| compound | symmetry | method | density of states at the Fermi level with spin-orbit coupling [per eV per atom] |
|---|---|---|---|
| Mg3HfPd4 | P4/mmm, tetragonal | r²SCAN | 0.46 |
| Y4SnGeC | Cmcm, orthorhombic | r²SCAN | 0.07 |
| Ba2PdAu3Bi4 | P-4m2, tetragonal | r2SCAN+rVV10 | 0.29 |
| HfMnGa2 | P4/mmm, tetragonal | r²SCAN | 0.36 |